The fluorine–nitrogen complex (F_{O}–N_{O}) in alpha-alumina (R-3c) (charge -1, spin 1/2, about C1 symmetry, nucleus: Al with 5 O at 1.87 to 2.11 Å, with the most spin) was studied in DD-PBE0 on HSE06 geometries (remark: this charge is never the stable one), where its e²qQ/h of ²⁷Al equals -9.58 MHz and its Voronoi spin population of the atom equals 0.435 electrons.